Simulation summary

LaAgSe₂ (P2₁/c) was studied in DFT-HSE06, where its calculated lowest direct bandgap equals 1.81 eV.
Zn3Ir4Te9 (R3) was studied in DFT-HSE06, where its calculated lowest direct bandgap equals 0.63 eV.
Within DFT-r2SCAN, IrKO₄ (I4₁/a) is found to have a calculated lowest direct bandgap of 1.07 eV.
YNaCl₄ (I4₁/a) was studied in r2SCANh, where its calculated lowest direct bandgap equals 5.70 eV, its density equals 2.83 g cm⁻³ and its E_hull (compound itself excluded from the hull) equals 54 meV atom⁻¹.